OFR2 predicts that a neutral Au vacancy (V_Au) in Au2PdZn2 (R-3m) (vs. pure elements, 35 atoms/cell) (remark: doubtful: it includes the strain energy of another functional's geometry) has a defect formation energy of 0.76 eV.
DFT-r2SCAN predicts that a neutral Li antisite on the La site (Li_La) in La2LiO6Ru (P2_1/c) (vs. pure elements, 40 atoms/cell) (remark: not the ground state) has a defect formation energy of 7.71 eV.
DFT-r2SCAN predicts that a neutral H interstitial in LiInRh4O8 (F-43m) (28-atom cell, from the pure elements) has a defect formation energy of 1.14 eV.
DFT-PBEsol predicts that a neutral La vacancy (V_La) in As3Ba2La4N2 (I4/mmm) (vs. pure elements, 33 atoms/cell) has a defect formation energy of 2.41 eV.
DFT-PBEsol gives a neutral In vacancy in VNi6In (P4/mmm) (32-atom cell, from the pure elements) a defect formation energy of 2.53 eV.
OFR2 gives neutral interstitial Ir (Ir_i) in AgIn3IrPdY3 (P3) (vs. pure elements, 27 atoms/cell) (remark: doubtful: it includes the strain energy of another functional's geometry) a defect formation energy of 1.10 eV.
DFT-HSE06 gives a neutral Au vacancy (V_Au) in AuLa2Sb4 (P-4m2) (vs. pure elements, 28 atoms/cell) (remark: doubtful: it includes the strain energy of another functional's geometry) a defect formation energy of 1.24 eV.
SevenNet-l3i5+D3(BJ) (machine-learned potential) predicts that a neutral Kr interstitial in NaGeP (P3m1) (72-atom cell, from the pure elements) has a defect formation energy of 2.87 eV.
DFT-PBEsol predicts that a neutral La vacancy (V_La) in LaMnSi (P4/nmm) (vs. pure elements, 24 atoms/cell) has a defect formation energy of 3.10 eV.
r2SCAN+SOC gives a neutral Zn antisite on the Hf site (Zn_Hf) (next to 8 Zn) in Hf4IrZn3 (Pmmm) (vs. pure elements, 32 atoms/cell) (remark: doubtful: it includes the strain energy of another functional's geometry) a defect formation energy of 0.58 eV.
rVV10 gives a neutral Te vacancy (site 1 of 4) in AsTe2 (P21) (36-atom cell, As-rich) a defect formation energy of 1.05 eV.
BEEF-vdW gives a neutral La vacancy (V_La) in La2O3Y (P-3m1) (vs. pure elements, 24 atoms/cell) (remark: doubtful: it includes the strain energy of another functional's geometry) a defect formation energy of 1.06 eV.
DFT-PBEsol gives a neutral H interstitial defect (H_i) in CdMgS3Zn (Cm) (vs. pure elements, 36 atoms/cell) a defect formation energy of 2.03 eV.
DFT-HSE06 gives a neutral Sb vacancy (V_Sb) in Ba3FeO6Sb2 (P-3m1) (vs. pure elements, 36 atoms/cell) (remark: not the ground state; doubtful: it includes the strain energy of another functional's geometry) a defect formation energy of 0.08 eV.
DFT (LDA) predicts that a neutral Sn vacancy (V_Sn) in Ag2CuSe4Sn (I-4) (vs. pure elements, 32 atoms/cell) (remark: doubtful: it includes the strain energy of another functional's geometry) has a defect formation energy of 3.91 eV.
DFT-PBEsol gives a neutral Fe vacancy (V_Fe) (next to 8 Fe) in Al2Fe5Ga (I4/mmm) (vs. pure elements, 32 atoms/cell) a defect formation energy of 2.23 eV.